{"formula": "clean α-Al2O3(1-102) surface", "case": "ordered monolayer of the phosphonic acid C10H6F17O3P (R-PO(OH)2 → RPO3H* + H*, R = 1H,1H,2H,2H-perfluorodecyl, H* on a surface anion), packing density 3.08 molecules/nm², 3 per supercell", "xc": "rev-vdW-DF2", "remark": "this kind of calculation missed its lab check; such changes were mostly too negative; protons moved, so the layer isn't quite the equation's product", "change in work function on coating (the step in the vacuum level, with no band bending) [eV]": 0.70}
{"formula": "single silicon atom on the (211) face of molybdenum", "xc": "r2SCAN+rVV10", "remark": "the slab's magnetism may be an artefact", "distance to the nearest Mo atom (at the easiest hop's saddle) [Å]": 2.49, "height above the clean surface's outermost atom (at the easiest hop's saddle) [Å]": 1.21, "Bader charge (at the easiest hop's saddle) [e]": -0.43, "magnitude of its Hirshfeld spin moment (at the easiest hop's saddle) [μB]": 0.01}
{"formula": "monoclinic zirconium oxide", "case": "Sr_Zr, N↑ − N↓ equivalent to 1 μB at q = -1 and 0 μB at q = -2", "xc": "HISS", "remark": "one charge is never the lowest (negative U); the host also self-traps holes; such values missed their lab check", "vertical emission energy if radiative (hole capture at charge -2) [eV]": 0.07, "vertical photoionization energy (hole release from charge -1) [eV]": 3.34}
{"formula": "Nb2N (niobium subnitride)", "sg": "#162", "case": "titanium diffusing by the vacancy mechanism, on the Nb sublattice, in a pair with one Nb vacancy", "xc": "HSE06 on r2SCAN geometries", "remark": "not checked against measurements; a hybrid on so coarse a k-mesh is unreliable in a metal; activation energies built on it missed their lab check", "migration barrier (within the (001) plane) [eV]": 3.25}
{"formula": "amorphous In-Ga-O with In:Ga = 3:1", "case": "In atom (bonded to 6 O; 3.77 Å from the defect) at interstitial H (charge -1; as H on metal; nearest metals Ga at 1.7 Å, In at 2.3 Å, Ga at 2.9 Å, Ga at 3.2 Å and In at 3.3 Å)", "xc": "HSE06 on r2SCAN geometries", "remark": "such values missed their lab check, which had only other elements; a learned potential made the glass; usually not the lowest form at this charge", "quadrupole coupling C_Q of ¹¹⁵In [MHz]": 201}
{"formula": "Ru (elemental ruthenium)", "sg": "#194", "case": "ordered substitutional alloy with Pb occupying 1/16 of the Ru sites, P-6m2 Ru15Pb cell, zero net charge, [0001] tensile loading, transverse and shear stresses relaxed", "xc": "DFT-r2SCAN", "remark": "run without spin, though a magnetic state lies lower at the highest stress", "true tensile stress (at 12.5% tensile strain) [GPa]": 28.3, "true tensile stress (at 15% tensile strain) [GPa]": 27.7, "true tensile stress (at 17.5% tensile strain) [GPa]": 26.5}
{"formula": "reaction Ir(MeCp)(chd)* → Ir(chd)* + (MeCp)* on Ir(211) precovered with 5.5 H per nm²", "case": "1.82 nm² cell, chd: 1,3-cyclohexadiene", "xc": "rev-vdW-DF2", "remark": "this method missed its lab check on clean surfaces' barriers; it binds differently on the clean surface", "energy of the transition state less that on the clean surface, both relative to the gas [eV]": 0.67}
{"formula": "a 5-atom Zn cluster on α-cristobalite SiO2(101) with 2.4 OSiMe3 and 2.4 OH per nm²", "case": "lowest flat-lying form", "xc": "r2SCAN+rVV10", "remark": "the flat form may be barely stable, or a saddle; the flat form isn't level", "shortest Zn-Zn distance within the cluster [Å]": 2.66, "shortest distance to a surface H atom [Å]": 2.80, "net Bader charge on the cluster [e]": 0.11, "net Hirshfeld spin moment on the cluster [μB]": 0.0, "adhesion energy against the free cluster frozen in this shape (positive if bound) [eV]": 0.55}
{"formula": "interstitial O in amorphous In-Ga-Zn-O with an In:Ga:Zn atomic ratio of 3:1:2", "case": "where the defect of charge 0 is a peroxide species, first O coordinated to Zn at 1.99 Å and In at 2.29 and 2.36 Å, second to In at 2.15 and 2.48 Å", "xc": "HISS", "remark": "a learned potential made the glass; not checked against measurements, and a related check on crystals missed; a single hole may be bound too weakly; one site in one model", "transition level below conduction band (0/-1) [eV]": 0.99, "transition level below conduction band (-1/-2) [eV]": 1.79, "transition level above valence band (0/-1) [eV]": 2.12, "transition level above valence band (-1/-2) [eV]": 1.32}
{"formula": "amorphous In-Zn oxide (In:Zn = 2:1)", "case": "O atom (bonded to 2 In and 2 Zn at 1.94 to 2.24 Å) (the lower in coupling of 2 such), defect-free, quenched sample 7", "xc": "DFT-r2SCAN", "remark": "such values missed their lab check; a learned potential made the glass", "quadrupole coupling C_Q of ¹⁷O [MHz]": -2.36, "field-gradient asymmetry η": 0.86}
{"formula": "a 3-atom Pt cluster on monolayer 1T-PtSe2", "case": "lowest heaped or upright form", "xc": "r2SCAN+rVV10", "shortest Pt-Pt distance within the cluster [Å]": 2.45, "shortest distance to a surface Se atom [Å]": 2.34, "net Bader charge on the cluster [e]": -0.18, "net Hirshfeld spin moment on the cluster [μB]": 0.0, "adhesion energy against the free cluster frozen in this shape (positive if bound) [eV]": 3.81}
{"formula": "a-InGaZnO (In:Ga:Zn = 10:1:1)", "case": "O atom (bonded to 3 In; 3.61 Å from the defect) at an O vacancy (charge +2; the missing O was bonded to 2 In and 1 Ga; nearest metals Ga at 1.3 Å, In at 2.4 Å, In at 2.5 Å, Zn at 2.9 Å and In at 3.3 Å)", "xc": "DFT-r2SCAN", "remark": "such values missed their lab check; a learned potential made the glass; includes a lasting rearrangement of the glass", "quadrupole coupling C_Q of ¹⁷O [MHz]": 3.56, "field-gradient asymmetry η": 0.47}
{"formula": "HfO2:(La,P) in the polar Pca2₁ phase, on 6.25% and 6.25% of cation sites respectively", "case": "zero stress, single Hf28La2P2O64 SQS, homogeneous polarization switching via the tetragonal phase", "xc": "r2SCAN+rVV10", "remark": "not checked against measurements; the polar phase is strongly distorted; the tetragonal structure is no minimum here, so the path may pass by others", "switching barrier [meV per formula unit]": 50.0, "energy of the reversed state relative to the start, with the dopants left in place [meV per formula unit]": -27.4, "spontaneous polarization (half the charge switched along c) [μC/cm²]": 36.0}
{"formula": "gas-phase reaction Cr(CO)5(NMe3) → Cr(CO)4(NMe3) + CO", "xc": "a collision-limit estimate on ωB97M-V//PBE0-D3(BJ)", "remark": "not checked against measurements", "log10 of an upper bound on the high-pressure rate constant in s⁻¹ (200 °C)": 3.3, "log10 of an upper bound on the high-pressure rate constant in s⁻¹ (300 °C)": 5.9, "log10 of an upper bound on the high-pressure rate constant in s⁻¹ (400 °C)": 7.6}
{"formula": "Au diffusion along the Σ11 (113)[1-10] symmetric tilt grain boundary in fcc Cu", "xc": "RPBE", "remark": "the same calculation in r2SCAN missed its lab check", "migration barrier of the pair of substitutional Au and a vacancy on Cu sites (along [1-10]) [eV]": 0.43, "migration barrier of the pair of substitutional Au and a vacancy on Cu sites (along [33-2]) [eV]": 0.86}
{"formula": "TiAl (titanium monoaluminide)", "sg": "#123", "case": "freestanding [110]-oriented nanowire, 0.93 nm in diameter,, Miller indices of the 4-atom cell, 12 atoms per periodic unit, composition Al6Ti6", "xc": "DFT-r2SCAN", "remark": "not checked against measurements; magnetic here, unlike the bulk, perhaps spuriously", "excess energy over the bulk crystal (0 K) [eV/atom]": 0.899, "excess energy per nominal surface area (0 K) [J/m²]": 2.09}
{"formula": "hydroxylated anatase TiO2(001) slab with 4.7 terminally bound OH per nm² of surface", "case": "O atom (in C11H19O2Ti; bonded to H and Ti, and to Ti of the surface) of the adsorbed product of the step O-Ti(C5Me5)(OMe)2* + H2O → O-Ti(C5Me5)(OH)(OMe)* + MeOH (earlier: Ti(C5Me5)(OMe)3 binds at O-H and loses OMe as MeOH), at a coverage of 0.78/nm²", "xc": "HSE06 ΔSCF on r2SCAN+rVV10 geometries", "remark": "not checked against measurements; the real surface's full reconstruction is left out; the product may have lower forms", "core-level O 1s binding-energy shift (relative to O bonded to 2 H in gaseous H2O) [eV]": -2.26}
{"formula": "Ca-Ti co-doped h-BN-like Al0.67Sc0.33N (2.08% Ca, 2.08% Ti of cation sites), constrained to be planar", "case": "fully relaxed, single Al30Sc16TiCaN48 SQS", "xc": "DFT-PBEsol", "remark": "not checked against measurements", "energy relative to the wurtzite phase [meV per formula unit]": 33.4}
{"formula": "As2Se3 in the amorphous state", "case": "reaction As-Se + HF → As-F + H-Se of one molecule with one As-Se bond, for one 2.43 Å As–Se bond selected for low product energy, attacked As coordinated by 3 Se, leaving Se by 2 As, As–Se–As angle 88°", "xc": "r2SCAN+rVV10", "remark": "this method missed its lab check on reaction energies; a learned potential made the glass", "reaction energy (from the free gas and the empty glass, negative if favourable) [eV]": 0.01}
{"formula": "amorphous In-Ga-O with In:Ga = 1:2", "case": "Ga atom (bonded to 5 O; 3.92 Å from the defect) at an O vacancy holding two H (charge 0; as two H on metals; the missing O was bonded to 2 In and 1 Ga; nearest metals Ga at 1.9 Å, Ga at 2.7 Å, In at 2.9 Å, Ga at 3.2 Å and In at 3.3 Å)", "xc": "HSE06 on r2SCAN geometries", "remark": "such values missed their lab check; a learned potential made the glass", "quadrupole coupling C_Q of ⁷¹Ga [MHz]": 16.1}
{"formula": "a free-standing (110) film of 10 cation layers cut from zinc blende (F-43m) GaN", "case": "indexed on a 4.5 × 4.5 × 4.5 Å cell, 2×2 cell, with 3 HF taken up on each face per 57 Å² cell", "xc": "r2SCAN on r2SCAN+rVV10 geometries", "remark": "not checked against measurements", "surface energy (mean of both faces, relative to the crystal and free HF at 0 K) [J/m²]": -0.16, "energy relative to the bulk wurtzite (P63mc) phase and free HF at 0 K [meV per cation]": -14.7, "energy of the crystal that it was cut from relative to the bulk wurtzite (P63mc) phase [meV per cation]": 13.8, "energy change from the bare film (per HF taken up, negative if favorable) [eV]": -2.609}
{"formula": "planar-constrained hexagonal h-Al0.67Sc0.33N with 16.7% of the cations replaced by Y", "case": "ε_xx = ε_yy = +1% referred to the wurtzite phase's (0001) plane, one SQS realization, Al24Sc16Y8N48", "xc": "r2SCAN+rVV10", "remark": "not checked against measurements", "lattice constant a [Å]": 3.438, "lattice constant c [Å]": 4.596}
{"formula": "missing O atom near the interface of amorphous HfO2 with amorphous Al2O3", "case": "d = 0.9 Å from interface 1 into a-HfO2, first shell 1 Al / 2 Hf", "xc": "DFT-HSE06", "remark": "one site in one model; a metastable level; the defect moves or rebonds away from this site; a nearby site is lower; a lower state of another sort isn't counted; not converged with the cell's size; a lower structure may be missing; this method missed its lab check", "transition level above valence band of amorphous HfO2 (+2/+1) [eV]": 4.93, "transition level below conduction band of amorphous HfO2 (+2/+1) [eV]": 0.62, "transition level above valence band of amorphous Al2O3 (+2/+1) [eV]": 5.09, "transition level below conduction band of amorphous Al2O3 (+2/+1) [eV]": 0.35}
{"formula": "wurtzite BeO with Zn on 8.33% of the cation sites", "case": "stress-free, one quasi-random Be44Zn4O48 cell, lowest unconstrained path found for polarization reversal in 48 formula units", "xc": "r2SCAN+rVV10", "volume per cation site (at the transition state) [Å³]": 14.69, "c/a ratio (at the transition state)": 1.653, "calculated band gap (at the transition state) [eV]": 6.39}